Computed values

Mg4ZnO5 in I4/mmm | r2SCAN | mean lattice thermal conductivity at 300 K 22.05 W/(m K) | lattice thermal conductivity across the c axis at 300 K 24.96 W/(m K) | mean lattice thermal conductivity at 300 K with a single isotope of each element 23.11 W/(m K)
orthorhombic intermetallic Hf3Ru6InGa2 in Immm | r2SCAN | volume 16 Å³ per atom